MeNH2 adsorbed on bare Si(100), with buckled dimers (p(2×2)) (0.85 intact molecules per nm²) was studied in CCSD(T)-corrected RPA+rSE//r2SCAN+rVV10 (remark: this method missed its lab check), where its adsorption energy (negative if bound) equals -1.94 eV.
the gas-phase reaction TaBr5 + NH3 → TaBr4(NH2) + HBr was studied in PBE0-D3(BJ) (remark: not checked against measurements; the barrier from the reactants' complex may be much higher), where its activation enthalpy at 298 K (one step, from separated reactants) equals 24.4 kJ/mol and its activation entropy at 298 K and 1 bar (one step, from separated reactants) equals -149 J/(mol K).
Within PBE0-D3(BJ)/SMD//B3LYP-D4, Zn–O bond scission in Zn(OH)(H$_2$O)$_2$–OGa(OH)$_2$(H$_2$O) by the HF$_2$⁻ ion in water (cluster model of In-, Ga-, Zn- or Sn-based oxides like IGZO or ITO) (explicit solvation by 3 further H2O, 1 mol dm⁻³ etchant, mechanism in which the metal first coordinates the new ligand) (remark: this method missed its lab check; the metal has fewer neighbors than in many solids, so may react far more easily than its film; the metal may hold too few waters; ωB97M-V's barriers on metals are below measured ones; forms with a further bridge, which can be much lower, were left out) is found to have a Gibbs energy barrier at 25 °C (largest rise from the reactants or any minimum reached first) of 20.9 kJ/mol and a log10 of the Eyring rate per bond in s⁻¹ (25 °C, 1 mol/L of etchant) of 9.1.
the gas-phase ligand exchange Rh(acac)(cod) + SiH2Cl2 → Rh(cod)Cl + SiH2ClOC(CH3)(CHC(CH3)(O)) (acac: acetylacetonate, cod: 1,5-cyclooctadiene) was studied in r2SCAN-D4//ωB97X-D3(BJ) (remark: not checked against measurements), where its reaction enthalpy at 298 K equals 70.6 kJ/mol.
SiF$_4$ on W(110) was studied in rev-vdW-DF2 (remark: this method missed its lab check on binding energies), where its harmonic free energy of adsorption at 10 Pa (200 °C) equals 0.85 eV, its harmonic free energy of adsorption at 10 Pa (300 °C) equals 1.06 eV and its harmonic free energy of adsorption at 10 Pa (400 °C) equals 1.26 eV.
Within PBEsol at r2SCAN's lattice, Hf-site Si in ordered Hf$_{0.5}$Zr$_{0.5}$O$_2$ (Pc) (polar orthorhombic phase, Hf and Zr in alternate (001) planes, charge 0, C1 symmetry, local vibrational mode: the 3rd highest of 3, mostly of atoms other than the defect's Si) (remark: its lab check passed, but had no case like this; the structure may be metastable in r2SCAN) is found to have a harmonic wavenumber of 818 cm-1.
Within r2SCAN+SOC + Boltzmann transport with a constant relaxation time, ScPt$_2$Si (Cmcm) (r2SCAN-optimized geometry with lattice parameters a < c < b) (remark: the same calculation in r2SCAN missed its lab check on Hall coefficients for a constant mean free path; a component's sign depends on the scattering that is assumed; so anisotropic that a polycrystal's value can lie far from the mean) is found to have an ordinary weak-field Hall coefficient at 295 K (negative if electron-like) (field along a) of -3.06 ×10⁻¹⁰ m³/C, an ordinary weak-field Hall coefficient at 295 K (negative if electron-like) (field along b) of 2.32 ×10⁻¹⁰ m³/C, an ordinary weak-field Hall coefficient at 295 K (negative if electron-like) (field along c) of 2.21 ×10⁻¹⁰ m³/C and an ordinary weak-field Hall coefficient at 295 K (negative if electron-like) (averaged over directions) of 0.490 ×10⁻¹⁰ m³/C.
Within PBE0-D3(BJ)/SMD//B3LYP-D4, the aqueous cleavage of the Si-O bond of Si(OH)3-OSO2OH (a cluster model of SiO2 in sulfuric acid) by water (3 additional explicit water molecules, pure water, associative pathway, not the lowest one found) (remark: this method missed its lab check) is found to have a Gibbs energy barrier at 25 °C (largest rise from the reactants or any minimum reached first) of 49.1 kJ/mol.
Within PBE0-D3(BJ)//ωB97X-D3(BJ), the As–H bond in gas-phase AsH (remark: not checked against measurements) is found to have a bond dissociation energy at 0 K of 2.74 eV.
a (111) slab in vacuum with 3 cation layers cut from bulk rhombohedral HfO$_2$ (space group R3) (planes indexed in a 5.1 Å × 5.1 Å × 5.1 Å cell, no surface passivation, +/− faces refer to the polarization as cleaved) was studied in r2SCAN on r2SCAN+rVV10 geometries (remark: not checked against measurements), where its energy of the crystal that it was cut from relative to the bulk monoclinic (P21/c) phase equals 203.7 meV per cation.
Within LAK on r2SCAN geometries, an O atom (bonded to 2 In and 1 Ga at 1.84 to 2.20 Å) (the higher in coupling of 2 such) in amorphous indium gallium oxide with an atomic In:Ga ratio of 1:1 (sample 2, generated by quenching, no defect introduced) (remark: such values missed their lab check; a learned potential made the glass) is found to have a quadrupole coupling C_Q of ¹⁷O of 5.99 MHz.
Within r2SCAN ΔSCF on r2SCAN+rVV10 geometries, a surface Zr atom (bonded to 6 O, and to O of the adsorbate; 1.1 Å below the adsorbate-free surface's top heavy atom; one of 2 alike) beside the adsorbed product of the step MoO2Cl2 → MoO2Cl* + Cl* on pristine monoclinic ZrO$_2$($\bar{1}$11) (areal coverage of 0.75 per square nanometer) (remark: its lab check passed, but had no case like this; its calibration, in a metal, may not carry over; the product may have lower forms; less sure for a transition metal in a compound) is found to have a core-level Zr 3d5/2 binding energy (from the vacuum level of the adsorbate-free surface, calibrated to one measured line) of 186.64 eV.
A Zn atom (bonded to 4 O at 1.90 to 2.26 Å) in amorphous In-Ga-Zn oxide (In:Ga:Zn = 1:1:2) (defect-free, quenched sample 4) was studied in r2SCAN with semicore states (remark: such values missed their lab check; a learned potential made the glass), where its quadrupole coupling C_Q of ⁶⁷Zn equals 39.7 MHz.
A C atom (bonded to 2 H, C and Ga; one of 3 alike) of intact adsorbed GaEt3 on Ir(111) surface with a 1/4 ML (2×2) oxygen overlayer in fcc hollow sites (areal coverage of 0.98 per square nanometer) was studied in r2SCAN+rVV10 (remark: at best metastable, as a reacted form is lower), where its bond length C-H equals 1.10 Å, its bond length C-C equals 1.51 Å, its bond length C-Ga equals 2.00 Å and its height above the adsorbate-free surface's top heavy atom equals 2.4 Å.
the reaction Co(Me-amd)2(g) + AlI3(g) → CoAl(s) + 2 CH3CN(g) + 2 HCN(g) + H2(g) + 3/2 I2(g) + 2 CH4(g) (Me-amd: N,N'-dimethylacetamidinate) was studied in ωB97M-V with measured sublimation enthalpies and rev-vdW-DF2's formation energy of the solid (remark: this method missed its lab check), where its reaction enthalpy at 298 K equals 3.34 eV.
A Ga atom (in C2H6Ga; bonded to 2 C, and to O of the surface) of reacted GaMe3 (split into C2H6Ga (on O) and CH3 (on Si)) on dried amorphous SiO2, with strained, exposed Si and 1.4 free OH per nm² (coverage 0.69 per nm²) was studied in r2SCAN+rVV10 (remark: one small patch, and a learned potential made the glass; the surface is metastable, as it has a lower form; other products may be lower), where its shortest bond length Ga-C equals 1.93 Å, its longest bond length Ga-C equals 1.94 Å, its bond length Ga-O (to the surface) equals 1.81 Å and its height above the adsorbate-free surface's top heavy atom equals 0.6 Å.
Within rev-vdW-DF2, an adlayer of Me-amd on Ni/Si-terminated NiSi(010) (axes b < a < c) (1.16 nm² cell, Me-amd: N,N'-dimethylacetamidinate) (remark: not checked against measurements) is found to have a mean formation energy per adsorbate (0.9 per nm², against CH4(g), NH3(g) and H2(g)) of 2.19 eV, a mean formation energy per adsorbate (1.7 per nm², against CH4(g), NH3(g) and H2(g)) of 2.33 eV, a mean formation energy per adsorbate (2.6 per nm², against CH4(g), NH3(g) and H2(g)) of 2.47 eV and a mean formation energy per adsorbate (3.5 per nm², against CH4(g), NH3(g) and H2(g)) of 2.84 eV.
Se on O's site in InGaZnO4 (P2/m) (with its cations ordered, on the O site with 1 Ga + 3 In neighbours at a mean 2.15 Å, net spin 1 μB at charge +1 and 0 μB at charge 0, in a metastable form at charge +1) was studied in DD-r2SCAN (remark: one charge is never the lowest (negative U)), where its mass-weighted displacement ΔQ between the charge states (+1/0) equals 2.95 amu^½ Å and its largest displacement of an atom between the charge states (+1/0) equals 0.23 Å.
Within transition-state theory on optB88-vdW//r2SCAN+rVV10, (dimethylamino)trimethylsilane adsorbed on Si-H/NH-terminated β-Si$_3$N$_4$(0001) (6.0 and 6.0 nm⁻², respectively) (1.50 nm² periodic slab, gas held at 10 Pa) (remark: not checked against measurements) is found to have a log10 of the equilibrium fractional coverage by the intact molecule, ignoring reactions (250 °C) of -7.4.
O atom transfer from adsorbed CO$_2$ to the Si-terminated Mo$_5$Si$_3$(110) surface, leaving CO* was studied in harmonic transition-state theory on r2SCAN+rVV10//rev-vdW-DF2 (remark: the same calculation in rev-vdW-DF2 missed its lab check on barriers), where its log10 of the forward rate constant in s⁻¹ (200 °C) equals 7.5, its log10 of the forward rate constant in s⁻¹ (300 °C) equals 8.5, its log10 of the forward rate constant in s⁻¹ (400 °C) equals 9.3, its log10 of the backward rate constant in s⁻¹ (300 °C, per site at unit coverages) equals -5.1 and its log10 of the reaction probability per collision from the gas (300 °C) equals -1.5.
Within HISS, interstitial H paired with Ga-site Sc in wurtzite GaN (P6$_3$mc) (total spin moment of 1 μB in the 0 charge state and 0 μB in the -1 charge state) (remark: one charge is never the lowest (negative U); the pair isn't bound at some charges; such barriers missed their lab check, and real ones can be far lower) is found to have a classical capture barrier from the configuration-coordinate curves (electron capture at charge 0) of 0.15 eV, a Marcus capture barrier (electron capture at charge 0) of 0.26 eV, a classical capture barrier from the configuration-coordinate curves (hole capture at charge -1) of 0.50 eV and a Marcus capture barrier (hole capture at charge -1) of 0.15 eV.
the gas-phase reaction Ba(Me-amd)2 → Ba(Me-amd) + Me-amd (Me-amd: N,N'-dimethylacetamidinato) was studied in PBE0-D3(BJ) (remark: not checked against measurements), where its bond dissociation enthalpy at 298 K equals 356.8 kJ/mol and its reaction entropy at 298 K and 1 bar equals 179 J/(mol K).
Sc$_7$P$_3$ (P6$_3$mc) was studied in RPBE//rev-vdW-DF2 (remark: only collinear orders in a small cell were searched), where its net magnetic moment per formula unit equals 0.60 μB and its largest atomic moment equals 0.13 μB.
Within r2SCAN+rVV10, the reaction Ge (adatom) + In (top layer) → Ge (top layer) + In (adatom) (an adatom's exchange into the top layer) on unpassivated clean InN(10$\bar{1}$0) surface (lateral cell area of 1.61 nm²) is found to have a Bader charge of the reacting Ge atom at the transition state of 0.84 e and a Bader charge of the reacting In atom at the transition state of 0.75 e.
Ti/C co-substituted wurtzite Al$_{0.67}$Sc$_{0.33}$N (4.17% of cation sites Ti, 4.17% of anion sites C) (zero external stress, random alloy modelled by one Al$_{30}$Sc$_{16}$Ti$_2$C$_2$N$_{46}$ SQS) was studied in GGA-PBEsol, where its static permittivity perpendicular to c (at fixed strain) equals 10.55 and its static permittivity along c (at fixed strain) equals 15.26.
the reaction O2* → 2 O* on Ni-terminated δ-Ni2Si(100) (axes b < a < c) was studied in optB88-vdW//rev-vdW-DF2 (remark: the same calculation in rev-vdW-DF2 missed its lab check; it probably has a faster way to split), where its activation barrier from the adsorbed reactant equals 0.09 eV and its energy of the transition state relative to the gas-phase reactant equals -1.76 eV.
the gas-phase reaction Al(CH3)3 + Si(OH)(CH3)(OSiH3)2 → Al(OSi(CH3)(OSiH3)2)(CH3)2 + CH4 (second reactant: a molecular model of a silanol beside a methyl; surface modeled: a low-k organosilicate) was studied in ωB97X-D3(BJ), where its activation entropy at 298 K and 1 bar (from separated reactants, singlet path) equals -206.7 J/(mol K) and its zero-point contribution to the activation enthalpy (from separated reactants, singlet path) equals 0.6 kJ/mol.
[Ru(SO$_4$)$_2$(H$_2$O)$_4$]- in aqueous media (octahedral, doublet, ligand bound by 2 sulfuryl O; ligand, in any protonation state: sulfate) was studied in ωB97M-V/SMD//B3LYP-D4 with no outer waters, where its HOMO energy equals -9.537 eV, its LUMO energy (may be a diffuse state) equals -0.975 eV, its continuum solvation energy equals -398.7 kJ/mol and its dipole moment (about the center of mass) equals 18.98 D.
Within RPBE//rev-vdW-DF2, Ni(CH3CH(CH3)NC(CH2)NCH(CH3)CH3) adsorbed on Si-terminated NiSi2(111) (remark: the same calculation in rev-vdW-DF2 missed its lab check) is found to have a formation energy (against Ni(s), CH4(g), NH3(g) and H2(g)) of 8.74 eV.
Ga-site Ru in ZB GaAs was studied in G₀W₀@r2SCAN + r2SCAN relaxation energies (remark: spin-orbit coupling matters here, and is left out; less sure for a partly filled d or f shell; not converged with the cell's size; not checked against measurements), where its transition level above valence band (+1/0) equals 0.76 eV.
A Ru atom (in C8H8O2Ru; bonded to 6 C, and to 2 Ru of the surface) of reacted tricarbonyl(1,3-cyclohexadiene)ruthenium (split into C8H8O2Ru (on Ru) and CO (on Ru)) on adsorbate-free Ru(0001) (areal coverage of 0.99 per square nanometer) was studied in RPBE ΔSCF on r2SCAN+rVV10 geometries (remark: its lab check passed, but had no case like this; other products may be lower; less sure for a transition metal in a compound), where its core-level Ru 3d5/2 binding energy (from the Fermi level, calibrated to one measured line) equals 280.11 eV and its core-level Ru 3d5/2 binding-energy shift (relative to the substrate's own line) equals 0.11 eV.
the gas-phase reaction Mg(EtCp)2 + H2O → Mg(EtCp)(OH) + EtCpH was studied in CCSD(T)//PBE0-D3(BJ) (remark: not checked against measurements), where its reaction enthalpy at 298 K equals 34.8 kJ/mol.